Computed values

Task: estimate the r2SCAN on HSE06 geometries result for a Si substitutional on Zn adjacent to a Zn monovacancy in wurtzite zinc oxide (charge +1, spin 1/2, about C1 symmetry, nucleus: Zn with 4 O at 1.94 to 2.00 Å, 2.0 Å from the atom with the most spin, the higher in isotropic coupling's size of 2 such).
Answer: quadrupole coupling constant of ⁶⁷Zn 13.5 MHz and net unpaired spin inside the atomic Voronoi polyhedron 0.012 electrons